Calculated properties

Crystal; Symmetry; System; Method; Remark; Result; expt.
Ba2LaNbO6; C2/m; Sn substituting for Nb, 16.7% Sn; DFT (r2SCAN); -; "net μ_spin per cell 1 μB; highest spin magnetic moment among all atomic sites 0.081 μB"; -
Sn3MgO4; -; atomically thin sheet; DFT-PBEsol; doubtful; EA 2.6 eV; -
GeP; -; atomically thin sheet; hybrid DFT (HSE06); -; ionisation energy 6.3 eV; -
corundum-type In2O3; R-3c, #167; As at the In position, 1 out of 12; DFT (r2SCAN); -; "calculated largest Eg near the Fermi energy 0.872 eV; calculated highest occupied to lowest unoccupied eigenvalue gap 0.872 eV"; undoped In2O3 (corundum (α), R-3c): optical gap 3.7 eV
tetragonal Al2AuZr2; P4/mbm, #127; -; PET-OMat-S (machine-learned potential); -; V/N 19 Å³/atom; -
cubic FeMnTi2; Fm-3m, #225; neutral Ti-site vacancy, 32 atoms per supercell; r2SCAN+rVV10; doubtful; "DOS near EF (about ±0.4 eV) 0.671 states/eV per atom; electron spin polarization in an energy window around EF -13.81 %; net μ_spin per cell 16.12 μB; highest spin magnetic moment among all atomic sites 3.160 μB"; -
Pd2AuAgSn4; P2/m; neutral Au-on-Ag antisite, 32-atom cell; hybrid DFT (HSE06); -; DOS near EF (about ±0.4 eV) 0.298 states/eV per atom; -
tetragonal Hf2Ge; I4/mcm, #140; Ti at the Hf position, 1 out of 16; hybrid DFT (HSE06); -; energy of substitution 0.4 eV; -
tetragonal La2Sb(100) surface; I4/mmm, #139; 4.6-Å-thick slab; DFT (r2SCAN); -; "mean distance to the closest neighbouring atom 3.228 Å; vertical distance between the film's topmost and bottommost nuclei 3.379 Å; shortest interatomic distance 3.187 Å"; -
trigonal Al2CrNb3C2(11-20) surface; P3m1, #156; 7.6-Å-thick slab; hybrid DFT (HSE06); -; "DOS near EF (about ±0.2 eV) 0.355 states/eV per atom; electron spin polarization in an energy window around EF 12.98 %; highest spin magnetic moment among all atomic sites 2.566 μB"; -
tetragonal RuMnCaGe2(100) surface; I-4m2, #119; 6.0-Å-thick slab; DFT (r2SCAN); doubtful: it includes the strain energy of another functional's geometry; surface formation energy 1.5 J/m^2; -
trigonal GeBi4Se7; P-3m1, #164; -; GW (G0W0@r2SCAN); -; "calculated largest Eg near the Fermi energy 0.753 eV; calculated highest occupied to lowest unoccupied eigenvalue gap 0.753 eV"; -
monoclinic Nb3AgO8; Cm, #8; S at the O position (site 7 of 8), dopant: S, 4.17%; hybrid DFT (HSE06); -; "lattice parameter along the a axis 13.25 Å; b-axis length 3.853 Å; c-axis lattice parameter 7.320 Å; avg. dopant–NN distance (3 neighbors) 2.438 Å; change in average atomic volume 3.291 %"; -
tetragonal ZnCdMg2O4; P4/mmm, #123; neutral Mg-site vacancy (site 2 of 2), 32 atoms per supercell; B1WC; -; "calculated largest Eg near the Fermi energy 1.914 eV; calculated highest occupied to lowest unoccupied eigenvalue gap 0.000 eV"; -
monoclinic Au8Pd3; C2/m, #12; neutral Au-site vacancy (site 1 of 4), 33 atoms per supercell; DFT (r2SCAN); -; "mean outward displacement of first-shell atoms from the defect site -0.047 Å; displacement d_max of the most displaced host atom 0.088 Å"; -
tetragonal UNI; P4/nmm, #129; atomically thin sheet, thickness 1 layer; rVV10; doubtful; "DOS near EF (about ±0.2 eV) 1.189 states/eV per atom; electron spin polarization in an energy window around EF 100 %"; -
rhombohedral MnPbNa2Cl6; R3, #146; Sb at the Mn position, 1 out of 4; DFT-PBEsol; -; "net μ_spin per cell 16 μB; highest spin magnetic moment among all atomic sites 4.427 μB"; -
tetragonal Rh2Ir3; I4/mmm, #139; Co at the Rh position, 1 out of 10; DFT (r2SCAN); -; energy of substitution 0.2 eV; -
CoNi3; P-6m2; (11-20) surface, 7.4 Å film; hybrid DFT (HSE06); doubtful: the cells may be in different spin or electronic states, so their differences needn't come from the stated change; total magnetic moment per atom 1.1 Bohr magnetons per atom; -
monoclinic SnHf3Se6Te2; Cm, #8; -; OFR2; doubtful: it includes the strain energy of another functional's geometry; formation energy per atom -1.0 eV per atom; -
monoclinic PbFrSb; C2/m, #12; -; r2SCAN+SOC; -; DOS near EF (about ±0.2 eV) 0.150 states/eV per atom; -
MgScNi; Cmcm; (001) surface, 7.5 Å film; mBEEF; -; E_vac − EF 3.6 eV; -
tetragonal AlGa4Rh; I4/mcm, #140; Si at the Al position, 1 out of 4; DFT (r2SCAN); doubtful; DOS near EF (about ±0.4 eV) 0.305 states/eV per atom; -
tetragonal Bi4Sc4Te3Se; I4mm, #107; -; DFT-PBEsol; -; DOS near EF (about ±0.4 eV) 0.358 states/eV per atom; -